Computed values

With r2SCAN, we obtain for rhombohedral LiAlWSiN4 in R3m a net magnetic moment of 0.00 μB/atom. Calculations on the (211) face of FeB-type MnB in Pnma with r2SCAN yield a surface energy of 2.68 J/m2. Calculations on trigonal BaCa2Sn3Te3O18 in P312 (temperature: 300) with Boltzmann equation in PET-MAD, on a structure that the potential relaxed and DFT didn't yield a mean lattice thermal conductivity at 300 K by the Boltzmann equation in a learned potential of 6.23 W/(m K), a lattice thermal conductivity in its best direction at 300 K by the Boltzmann equation in a learned potential of 8.19 W/(m K), a lattice thermal conductivity in its worst direction at 300 K by the Boltzmann equation in a learned potential of 2.30 W/(m K), a ratio of the best direction's lattice thermal conductivity to the worst's at 300 K by the Boltzmann equation in a learned potential of 3.56, a mean lattice thermal conductivity with one isotope of each element at 300 K by the Boltzmann equation in a learned potential of 6.36 W/(m K) and a mean width of the phonons, as a share of their frequency, at 300 K by the Boltzmann equation in a learned potential of 0.94 %. With r2SCAN, we obtain for rhombohedral CdZnTeSe in R3m a net magnetic moment of 0.00 μB/atom. Calculations on rhombohedral GaS in R3m (carriers: electrons) with a model fitted to full electron-phonon transport (PBEsol, on bands fitted to HSE06's) (remark: not converged) yield a best power factor with electrons, as a mean over directions, by a model fitted to full matrix elements of 18 μW/(cm K²). Calculations on the (101) surface of Sc4Se3S2 in C2/m with r2SCAN+rVV10 yield a surface energy of 0.69 J/m2. With r2SCAN, we obtain for tetragonal NaCu2Ga8 in I4/mmm a volume of 17.4 Å³/atom. With HSE06, we obtain for BiTaO4 in Pnna a formation energy of -2.26 eV/atom.